Simulation summary

RuNiGa2 in P4/mmm / DFT-r2SCAN / N(EF) 0.308 states/eV per atom / mean Fermi speed 5.959 10⁵ m/s
TlAl7 in R-3m / PBE+D3 / N(EF) 0.427 states/eV per atom